Gd2TiO5 (Pnma); r2SCAN+U; volumetric mass density: 6.59 g/cc; E$_{hull}$ (compound itself excluded from the hull): -25 meV/atom